Calculated properties

* [Bi(H2O2)(OH)(H2O)4]2+ cation in aqueous media, pentagonal pyramidal, singlet, ligand bound by 1 OH, protonated at O and coordinated O; ligand, in any protonation state: peroxide: B3LYP-D4/C-PCM with 12 explicit outer waters mean bond length from Bi to the ligand's OH 2.700 Å, Bi–O(H) bond length (avg.) 2.139 Å, average bismuth–water bond length 2.492 Å, number of solute–H···OH₂ hydrogen bonds to the outer waters 10, H-bond count with outer waters (solute as acceptor) 4